HSE run on C on Hf's site near the interface of monoclinic HfO2(001) on amorphous SiO2, 0.4 Å into monoclinic HfO2 from interface 2, site bonded to 7 O (remark: one site in one model; a metastable level; includes a wider rearrangement of the stack; involves a charge at which the stack's own anions bond to each other; this method missed its lab check) finished: CTL (+2/+1) relative to the m-HfO2 VBM = 1.14 eV, depth of the (+2/+1) transition level below the m-HfO2 conduction-band edge = 4.54 eV, (+2/+1) charge transition level above the VBM of amorphous SiO2 = 1.75 eV, (+2/+1) charge transition level below the CBM of amorphous SiO2 = 5.72 eV
RPBE run on Sb replacing Si at the Ti-terminated TiN(111)/C54 TiSi2(001) coincidence interface, 1 solute per 1.38 nm², 7:19 surface-cell coincidence, twist 4.2°, TiN strain -3.1% and -3.6%, axes set so that a < b < c (remark: not checked against measurements; an idealized interface, with no sites tried inside the TiN; the host has moments that may be an artifact; the interface was relaxed in a higher electronic state) finished: min E_seg vs. substitutional solute in bulk TiSi2 (E_seg < 0: segregation favored) = -0.56 eV